First-principles data

crystal	functional	remark	thermochemical threshold at 0 K [eV]
dissociative electron capture by gaseous AlFBr to give AlF + Br⁻	r2SCAN-D4//ωB97X-D3(BJ)	not checked against measurements	-0.74
gas-phase electron-impact dissociative ionization e + GeH2F2 → GeHF2⁺ + H + 2e	ωB97M-V//ωB97X-D3(BJ)	not checked against measurements	12.45
the gas-phase ion-pair formation e⁻ + Si(OH)(OEt)2 → Si(OEt)2⁺ + OH⁻ + e⁻	ωB97M-V//ωB97X-D3(BJ)	not checked against measurements	9.86
gas-phase dissociative electron attachment e⁻ + GaCl(OiPr) → GaCl⁻ + OiPr	r2SCAN-D4//ωB97X-D3(BJ)	not checked against measurements	1.30